Crystal; Space group; System; Theory; Calculated smallest direct gap [eV]
sodium sulfhydrate; I4/m; biaxially strained by -1.2% in the (001) plane; evGW0@r2SCAN; 5.350
Cu1 K1 Na4 O2 Se1; P4/mmm; -; PBEsol; 1.566